When In3GaTe4 (I422) (+1.5% biaxial strain in the (110) plane) is calculated with DFT-LDA, the ΔE vs. the undeformed cell is 2.836 meV atom⁻¹ and the mean in-plane stress σ_∥ (positive = tensile) is 0.978 GPa.

We ran DFT (PBE) on a two-dimensional structure of BiSbSe3 (biaxial in-plane strain ε = +2%) and found that its ΔE vs. the undeformed cell is 5.908 meV atom⁻¹ and its mean in-plane 2D stress (positive = tensile) is 1.569 N/m.

We ran PET-OMat-S (machine-learned potential) on ordered Sn0.25Ge0.75 (P3m1) (biaxially strained by +1.6% in the (0001) plane, cell otherwise fixed) and found that its ΔE vs. the undeformed cell is 5.055 meV atom⁻¹ and its mean in-plane stress σ_∥ (positive = tensile) is 1.872 GPa.

We ran PET-OMat-S (machine-learned potential) on As2K2S6Sn (P-3) (-0.75% uniaxial strain parallel to [11-20]) and found that its ΔE vs. the undeformed cell is 0.251 meV atom⁻¹ and its uniaxial stress (tension positive) is -0.405 GPa.

When FeMoTi2 (P2/m) (-1% uniaxial strain parallel to [001]) is calculated with MACE-MPA-0 (machine-learned potential), the ΔE vs. the undeformed cell is 0.648 meV atom⁻¹ and the uniaxial stress (tension positive) is -1.422 GPa.

We ran PET-OMat-S+D3(BJ) (machine-learned potential) on 4H-SZn ((0001)-plane biaxial strain: +0.5%) and found that its ΔE vs. the undeformed cell is 0.460 meV atom⁻¹ and its mean in-plane stress σ_∥ (positive = tensile) is 0.745 GPa.

When C14 Laves phase TiFe2 (P63/mmc) (-2% biaxial strain in the (11-20) plane) is calculated with EAM (force field), the ΔE vs. the undeformed cell is 10.71 meV atom⁻¹ and the mean in-plane stress σ_∥ (positive = tensile) is -6.516 GPa.

We ran DFT (r2SCAN) on ordered PbHf0.5Zr0.5O3 (I4mm) ((110)-plane biaxial strain: +1%) and found that its ΔE vs. the undeformed cell is 2.156 meV atom⁻¹ and its mean in-plane stress σ_∥ (positive = tensile) is 2.595 GPa.

We ran PET-OMAD-S (machine-learned potential) on β-BiPd ((001)-plane biaxial strain: -0.5%) and found that its ΔE vs. the undeformed cell is 0.367 meV atom⁻¹ and its mean in-plane stress σ_∥ (positive = tensile) is -0.535 GPa.

We ran MACE-MPA-0 (machine-learned potential) on TiIrO4 (Pmmm) (+1% uniaxial strain along [010]) and found that its ΔE vs. the undeformed cell is 1.079 meV atom⁻¹ and its uniaxial stress (tension positive) is 3.101 GPa.

When ordered Ga0.8In0.2N (R-3m) ((0001)-plane biaxial strain: -0.5%) is calculated with GFN1-xTB (tight binding), the ΔE vs. the undeformed cell is 0.378 meV atom⁻¹ and the mean in-plane stress σ_∥ (positive = tensile) is -1.092 GPa.

When antiperovskite Ca3SnO (Pm-3m) (+2.25% shear strain between [001] and [110]) is calculated with DFT-LDA, the ΔE vs. the undeformed cell is 1.900 meV atom⁻¹ and the shear stress component is 1.301 GPa.

When a two-dimensional structure of SnTe (+0.75% in-plane uniaxial strain perpendicular to the shortest lattice vector) is calculated with PET-OMat-S (machine-learned potential), the ΔE vs. the undeformed cell is 0.211 meV atom⁻¹ and the σ_2D (uniaxial, tensile positive) is 0.172 N/m.

We ran DFT-LDA on Ga4SeS3 (P3m1) (-2.4% biaxial strain in the (0001) plane) and found that its ΔE vs. the undeformed cell is 12.13 meV atom⁻¹ and its mean in-plane stress σ_∥ (positive = tensile) is -3.729 GPa.

We ran DFT (PBEsol) on ordered AlP0.5As0.5 (P-4m2) (+1.8% shear, axes [100] and [001]) and found that its ΔE vs. the undeformed cell is 1.205 meV atom⁻¹ and its shear stress component is 0.985 GPa.

When In2Ga2SeTe3 (Fmm2) (+3.6% shear strain between [010] and [100]) is calculated with DFT (PBE), the ΔE vs. the undeformed cell is 1.648 meV atom⁻¹ and the shear stress component is 0.484 GPa.